MS-PBEl run on BiAgBa [P-6m2, #187], using the BaAgSb cell parameters finished: DOS near EF (about ±0.2 eV) = 0.200 states/eV per atom, ⟨vF⟩ = 2.523 10⁵ m/s
r2SCAN+D3(BJ) run on Mo2SSe2Te [Pm, #6] finished: lowest optical phonon frequency at Γ (imaginary shown as negative) = 106.3 1/cm
hybrid DFT (HSE06) run on Al3BNP3 [Cm, #8], under 2 GPa pressure finished: a = 11.62 Å, unit-cell parameter b = 3.472 Å, cell parameter along the c axis = 6.123 Å, calculated density = 2.703 g/cm^3, mean distance to the closest neighbouring atom = 1.970 Å, shortest B–X distance (X in the first shell) = 1.601 Å
DFT (PBEsol) run on AlGa2N3 [I-4m2, #119], under 5 GPa pressure (remark: without LO-TO splitting) finished: top zone-centre optical mode = 754 1/cm
MS-PBEl run on BaMgAuAg [R3m] finished: cell volume per atom = 28 Å3/atom
SevenNet-0 (machine-learned potential) run on W3Hg [Pm-3n] (remark: without LO-TO splitting) finished: top zone-centre optical mode = 243 1/cm
rVV10 run on SnTi4GeAs2Te4 [I-42m, #121] (remark: without LO-TO splitting) finished: top zone-centre optical mode = 244 1/cm
PET-MAD-S 1.6 (machine-learned potential) run on Al3InSc2N6 [P3m1, #156] finished: Voigt–Reuss–Hill shear modulus = 153.0 GPa, Young's modulus E in the Hill approximation = 374.5 GPa, C11 = 455.8 GPa, C12 = 137.9 GPa, C13 = 82.36 GPa, C33 = 515.9 GPa
DFT (r2SCAN) run on PdZnLa2O6 [R-3, #148] finished: formation enthalpy = -2.4 eV per atom
hybrid DFT (HSE06) run on GaHg2AgS4 [I-42m, #121], ε_biax = +1% in the (001) plane (remark: without LO-TO splitting) finished: top zone-centre optical mode = 334 1/cm
BEEF-vdW run on ZrSeTe [C2/m, #12], +1.6% strain along the [100] axis, no transverse cell relaxation finished: DOS near EF (about ±0.2 eV) = 0.140 states/eV per atom
DFT (PBEsol) run on TlCoSi [P21/m, #11] finished: average of the 10 shortest interatomic distances from the Tl site = 2.996 Å
DFT (PBEsol) run on Al3GaP3Sb [Cm, #8] finished: cell volume per atom = 22 Å3/atom
DFT (PBEsol) run on Al3Rh2Ir [P4/mmm, #123] finished: lowest optical phonon frequency at Γ (imaginary shown as negative) = 103.3 1/cm
DFT (r2SCAN) run on In3AlAg4Mg2Sr2 [Cm, #8] finished: average distance between In and its 10 nearest neighbours = 3.126 Å, average distance between Al and its 10 nearest neighbours = 3.046 Å
DFT (r2SCAN) run on LuAgSSe [R-3m], -1.5% biaxial strain in the (11-20) plane finished: static dielectric constant κ = 20